Computed values

| Crystal | Space group | Case | Method | Remark | Result |
|---|---|---|---|---|---|
| hydroxylated monoclinic HfO$_2$ ($\bar{1}$11) facet with 2.3 terminal OH and 2.3 μ-OH groups per nm² | - | O atom (bonded to H and S; donating an H bond to O) of intact adsorbed MeSO3H, coverage 0.76 per nm² | PBEsol ΔSCF on r2SCAN+rVV10 geometries | its lab check passed, but had no case like this; at best metastable, as a reacted form is lower | O 1s XPS binding energy referred to the vacuum level of the surface before adsorption and calibrated to a single measured peak 539.69 eV; E$_B$(O 1s) − E$_B$(substrate O 1s) 4.34 eV |
| K + Rb system (two neutral atoms in free space) | - | lowest electronic state found, spin-unrestricted | scalar-relativistic MP2 | unlike r2SCAN's | N↑ − N↓ at 1.1 Å separation 2 |
| NH$_2$/NH-terminated amorphous Si$_3$N$_4$ (4.3 NH$_2$/nm², 4.3 NH/nm²) | - | reaction HfI4 → HfI3* + I*, 1.16 nm² cell, gas at 10 Pa | transition-state theory on ωB97M-V//r2SCAN+rVV10 | r2SCAN+rVV10 missed its lab check on sticking probabilities; includes a surface proton's move; its edge-sharing tetrahedra may be unusually reactive; one patch of a glass that a learned potential made; the saddle may be that of another motion; the slab has a lower form; with estimated vibrations | log k (base 10, k in s⁻¹) for the surface reaction from the adsorbed state at 250 °C -6.0 |
| clean (110) facet of Mo | - | reaction [C5H7O2]* + Mo(CO)6 → [C5H7O2]Mo(CO)5* + CO at a full inhibitor layer of acetylacetone (enol) (bound by Hacac → C5H7O2* + ½ H2; 3.3 per nm²), 1.54 nm² cell | optB88-vdW//r2SCAN+rVV10 | not checked against measurements; an unconfirmed saddle | transition-state energy relative to the separated reactants 1.58 eV; activation barrier relative to the adsorbed state 2.15 eV |
| the bcc W(110) / C40 TaSi2(0001) junction | - | listed from the bottom up, matched at 11:4 surface cells, strained by up to 1.9%, each crystal's close-packed rows turned from the last one's by 11° | r²SCAN | this method missed its lab check; an idealized interface | W$_a$ for TaSi$_2$ over W 4.64 J/m² |
| α-Al$_2$O$_3$ | - | point defect $\mathrm{As_{Al}}$, charge -2, As relaxed off the site, no free-carrier scattering, 1e20 defects/cm³ | HSE06 (partly with r2SCAN force constants) + T-matrix and Boltzmann transport | the same calculation in r2SCAN missed its lab check on dopants that give free carriers; the defect's scattering is probably a little low | average inverse relaxation time for phonon-defect scattering at 2 THz 3.2 ns⁻¹; average inverse relaxation time for phonon-defect scattering at 3 THz 24 ns⁻¹; average inverse relaxation time for phonon-defect scattering at 4 THz 150 ns⁻¹; average inverse relaxation time for phonon-defect scattering at 6 THz 360 ns⁻¹; average inverse relaxation time for phonon-defect scattering at 8 THz 230 ns⁻¹; average inverse relaxation time for phonon-defect scattering at 12 THz 260 ns⁻¹ |
| cubic Y2O3 | Ia-3 | Al on Y's site next to Si on Y's site, charge -1, C1 symmetry, local vibrational mode: the 5th highest of 5 found about its light atoms, mostly of atoms other than the defect's Si and Al | r²SCAN | the structure may be metastable in r2SCAN; may lie within the host's longitudinal optical band | normalized kinetic energy distribution (KED) weight of the O atom contributing most to the mode out of 4 nearby 0.15; normalized kinetic energy distribution (KED) weight in the mode for a neighboring O atom 1.84 Å away from the defect's Al 0.13; modal KE fraction (nearby O, 2nd highest value of 4) 0.12; proportion of the vibrational mode's kinetic energy localised on the aluminum of the defect 0.07; normalised kinetic energy distribution (KED) weight of the O atom contributing 3rd most to the mode out of 4 nearby 0.06; normalized kinetic energy distribution (KED) weight in the mode for a neighboring O atom 1.82 Å away from the defect's Al 0.05 |
| the reaction CH3CHCH* → CH3CCH* + H* on Al/Sc-terminated Al3Sc(111) | - | - | rev-vdW-DF2 | this method missed its lab check | forward barrier E$_a$,fwd, referenced to the adsorbed reactant 0.43 eV |
| amorphous SiOCN network in which 11% of the atoms are hydrogen (simulation cell Si$_{40}$O$_{40}$N$_{18}$C$_{10}$H$_{14}$) | - | reaction Si-C + H2O → Si-OH + H-C of one molecule with one Si-C bond, at one 1.86 Å bond picked as typical, with the attacked Si bonded to 2 O, 1 N and 1 C, and the leaving C to 2 H and 2 Si at angles of 109°, 110° and 112° to the bond, at the transition state | r2SCAN+rVV10 | the glass is a bond-switching model | magnitude of the imaginary frequency with all other glass atoms fixed 1038 cm^-1; Si–C distance (attacked atom to leaving atom) 2.18 Å; internuclear distance r between the attacked silicon and the oxygen of the attacking molecule 1.81 Å; interatomic distance between the reacting molecule's O and the migrating H 1.24 Å; distance between the leaving C and the transferred H 1.32 Å |
| zincblende GaP | F$\bar{4}$3m | point defect $\mathrm{V_{Ga}}$, in its lowest form at each charge | HSE06 | not checked against measurements | ε(2-/3-) − E$_v$ 1.12 eV; rate of change with pressure of E$_T$ − E$_V$ for the (-2/-3) level -8 meV/GPa; linear pressure coefficient of E$_{CBM}$ − ε(-2/-3) -12 meV/GPa |
| reaction Rh(C2H4)2(acac)* + O* → Rh(C2H4)2* + CH3C(O)2CHC(CH3)O* on Rh(111) | - | acac: acetylacetonate | rev-vdW-DF2 | this method puts whole depositions too far uphill | energy of reaction with all species adsorbed separately 0.90 eV |
| cubic Nb | Im$\bar{3}$m | exchange of a solute Hf atom with a neighboring Nb vacancy, 2.86 Å jump with fractional vector 0.5, 0.5, 0.5 | GGA-PBEsol | not checked against measurements | migration barrier 0.43 eV |
| wurtzite AlN | - | $\mathrm{O_{N}}$–$\mathrm{C_{N}}$ complex, in its lowest form at each charge | HSE06 | not checked against measurements | formation energy change ΔE$_{form}$ of the defect in charge state 0 for a -1.5% hydrostatic change in cell volume 61 meV; formation energy change ΔE$_{form}$ of the defect in charge state 0 for a +1.5% hydrostatic change in cell volume -62 meV; strain-induced shift in formation energy under -2% in-plane biaxial strain on (001), charge state q = 0 142 meV; strain-induced shift in formation energy under +2% in-plane biaxial strain on (001), charge state q = 0 -164 meV; change in defect formation energy at -1% strain under uniaxial stress along [100] for charge state 0, most favorable orientation 20 meV; change in defect formation energy at +1% strain under uniaxial stress along [100] for charge state 0, most favorable orientation -32 meV |
| scandium-doped GaN, hexagonal BN-like polymorph with planarity enforced, 16.7% cation-site doping | - | clamped to the wurtzite phase's (0001) plane at 0% biaxial strain, one quasi-random Ga40Sc8N48 cell | LDA | not checked against measurements | energy referenced to the wurtzite film 443.6 meV per formula unit |
| a free-standing (001) film of 5 cation layers cut from rutile (P42/mnm) SnO2 | - | bare | one-shot HSE06 on r2SCAN+rVV10 orbitals and geometries | this method missed its lab check; the k-mesh can miss a band edge | ionisation energy from the bulk band edge (mean of both faces) 7.61 eV |
| an extra Mo atom in fluorosilicate glass (SiOF) with 7% F | - | charge +1, mean over cells | HSE06 on r2SCAN geometries | not checked against measurements; the glass is a bond-switching model | overall barrier to travel 10 Å from the most stable position 0.60 eV |
| cubic HgZr$_3$ | Pm$\bar{3}$n | r2SCAN structure | r2SCAN + SOC | - | mean Fermi velocity v$_F$ 3.92 ×10⁵ m/s |
| clean β2(2×4) reconstruction of GaAs(001) | - | reaction SiH4(g) → SiH3* + H* (dissociative adsorption; SiH3 goes to the As atom and H to the Ga atom) at a threefold atom at the trench's edge and the dimer atom that it bears (bare Ga and bare As), 2.55 nm² cell | ωB97M-V//r2SCAN+rVV10 | not checked against measurements | energy of adsorption before reaction, with negative values for bound states -0.39 eV; ΔE$_{rxn}$ from the separated reactants to the product -0.77 eV |
| Al$_2$O$_3$ on GaAs(001) with Ga termination | - | Ga atom (bonded to 4 As at 2.45 to 2.47 Å; 9.0 Å into the GaAs from the interface) in a stack | r2SCAN ΔSCF on HSE06 geometries | atoms' shifts narrowly missed their lab check; one small model of the interface | Ga 2p core-electron binding energy shift (ΔCEBE), with the GaAs interior average set to zero 0.01 eV |
| aqueous-phase silicon–nitrogen bond hydrolysis assisted by H$_3$PO$_4$ in silicon nitride modeled as the Si(NH$_2$)$_3$-N(SiH$_3$)$_2$ cluster | - | 3 further explicit waters, etchant at 1 mol/L, associative path | r2SCAN-D4/SMD//B3LYP-D4 | this method missed its lab check | Gibbs free energy of the reactant complex relative to the separated reactants at 25 °C -9.1 kJ/mol; activation free energy from the separated reactants to the first transition state (Si–O bond formation) at 25 °C 8.2 kJ/mol; relative free energy ΔG of the adduct IM1 at 25 °C (separated reactants taken as zero) -18.0 kJ/mol; ΔG‡ of TS2 (2 H transfers) measured from the separated reactants at 25 °C -19.7 kJ/mol; relative Gibbs energy of the adduct INT2 (25 °C, separated reactants as zero) -68.5 kJ/mol; G$_{rel}$ of the 3rd intermediate (adduct, T = 25 °C, zero at isolated reactants) -52.9 kJ/mol |
| BO* → B* + O* on the Si-terminated (011) facet of RhSi (MnP structure type, axes b < a < c) | - | - | r2SCAN+rVV10//rev-vdW-DF2 | not checked against measurements | energy of reaction with all species adsorbed separately 2.38 eV |
| addition reaction MoOF$_4$ + H$_2$O → Mo(OH)$_2$F$_4$ in the gas phase | - | - | PBE0-D3(BJ)//ωB97X-D3(BJ) | not checked against measurements | enthalpy change from reactants to products at 298 K 36.3 kJ/mol |
| OH adsorbed on bare rutile-phase TiO$_2$(110) | - | coverage 0.87 per nm², intact | r2SCAN+rVV10 | a self-trapped state could be lower; the gap nearly closes, so it's sensitive to the cell and method; a bond of the surface opens | shortest O(adsorbate)-Ti(surface) bond length 1.78 Å; largest O-H bond length change upon adsorption -0.007 Å |
| anion dissociation (SeO$_2$⁻ → SeO⁻ + O, gas phase) | - | - | ωB97M-V//ωB97X-D3(BJ) | not checked against measurements | dissociation energy (T = 0 K) 4.47 eV |
| amorphous SiO2 with one OH group to six Si (modelled as Si36O75H6) | - | reaction Si-O + H2O → Si-OH + H-O of one molecule with one Si-O bond, at one 1.63 Å bond picked for a low transition state, with the attacked Si bonded to 4 O, and the leaving O to 2 Si at an angle of 138° to the bond, in the product | r2SCAN+rVV10 | the glass is a bond-switching model | Si–O distance (attacked atom to leaving atom) 2.63 Å; internuclear distance r between the attacked silicon and the oxygen of the attacking molecule 1.65 Å; interatomic distance between the reacting molecule's O and the migrating H 1.65 Å; distance between the leaving O and the transferred H 0.98 Å |
| few-layer MoS$_2$ (N = 3) with an AbA-BcB-CaC stacking pattern | - | sites lettered from the bottom, anions in capitals, in an applied vertical field D/ε0, positive upward, atoms held fixed | r2SCAN+rVV10 | not checked against measurements | electronic polarizability per area α$_⊥$/ε_0 (from the slope of the potential step versus applied field) 15.40 Å |
| amorphous In-Zn mixed oxide with a molar In-to-Zn ratio of 5:1 | - | O atom (bonded to 4 In; 3.19 Å from the defect) at an O vacancy holding one H (charge -1; as H on metal; the missing O was bonded to 3 In; nearest metals In at 1.9 Å, In at 2.0 Å, In at 2.4 Å, In at 2.7 Å and Zn at 4.0 Å) | r²SCAN | not checked against measurements; a learned potential made the glass; the structure isn't a minimum in HSE06; it may ionize in a larger cell; metals trap two of the electrons, and in HSE06 such forms are almost never as stable as charge +1; without the cell's charged background, about 0.2 eV higher per unit of positive charge; with the core hole its sign may differ | ΔE$_B$(O 1s, initial state) with respect to the pristine-film O average -0.01 eV; initial-state chemical shift of the O 1s XPS binding energy from the same atom's defect-free value -0.10 eV |
| gas-phase insertion Si(CH3)3(N(CH3)2) + SiCl2 → CH3N(CH3)Si(CH3)2SiCl2CH3 | - | - | transition-state theory with Eckart tunneling on PBE0-D3(BJ)//ωB97X-D3(BJ) | the same calculation in ωB97M-V missed its lab check on rates; may be far slower at low pressure | log10 of the high-pressure-limit rate constant (cm³ molecule⁻¹ s⁻¹) at 100 °C -26.1; log10 of the high-pressure-limit rate constant (cm³ molecule⁻¹ s⁻¹) at 200 °C -24.1; log10 of the high-pressure-limit rate constant (cm³ molecule⁻¹ s⁻¹) at 300 °C -22.7; log10 of the high-pressure-limit rate constant (cm³ molecule⁻¹ s⁻¹) at 400 °C -21.7 |
| clean (110) facet of W | - | tetrakis(ethylmethylamido)hafnium adsorbed on a full inhibitor layer of (dimethylamino)trimethylsilane (bound by SiMe3(NMe2) → SiC5H14N* + ½ H2; 2.0 per nm²), 1.48 nm² cell | transition-state theory on optB88-vdW//r2SCAN+rVV10 | not checked against measurements; its electronic state is in doubt; with estimated vibrations | 150 °C rate constant for desorption as the intact molecule, as log10(k/s⁻¹) 9.4; 250 °C rate constant for desorption as the intact molecule, as log10(k/s⁻¹) 11.5; 350 °C rate constant for desorption as the intact molecule, as log10(k/s⁻¹) 12.9 |
| selenium diffusion along the Σ5 (210)[001] symmetric tilt grain boundary in fcc silver | - | - | GGA-PBEsol | the same calculation in r2SCAN missed its lab check; may depend on the cell's width | E$_m$ of the substitutional Se–Ag vacancy pair along [001] 0.53 eV; E$_m$ of the substitutional Se–Ag vacancy pair along [1$\bar{2}$0] 0.72 eV; selenium interstitial or interstitialcy migration barrier in the [001] direction 0.51 eV; selenium interstitial or interstitialcy migration barrier in the [1$\bar{2}$0] direction 0.53 eV |
| In-substituted wurtzite Zn$_{0.67}$Mg$_{0.33}$O (cation-site fraction 8.33%) with compensating cation vacancies (cation-site fraction 4.17%) | - | stress-free, one quasi-random Zn26Mg16In4O48 cell, single domain | r2SCAN+rVV10 | this method missed its lab check | d33 87.0 pm/V; d31 -29.5 pm/V; d15 -7.5 pm/V; film piezoelectric modulus d33,f under substrate clamping, along c 26.24 pm/V |
| twofold-coordinated N with a dangling bond (bonded to two Si) near Si$_3$N$_4$/GaN interfaces on polar GaN faces | - | 2.4 Å into the amorphous Si3N4 from interface 2, the N face, (000-1), of GaN against Si3N4, total charge +1, reaction: N-H + H on an anion → bare N + H2 | r2SCAN + harmonic transition-state theory | one path at one site in one model; a lower spin state wasn't relaxed; only H's modes are counted; no tunnelling; not checked against measurements | forward kinetic isotope effect, k$_H$/k$_D$, at 125 °C 14.2; forward kinetic isotope effect, k$_H$/k$_D$, at 400 °C 4.5; kinetic isotope effect on the reverse rate constant, k$_H$/k$_D$, at 125 °C 3.1; kinetic isotope effect on the reverse rate constant, k$_H$/k$_D$, at 400 °C 2.3 |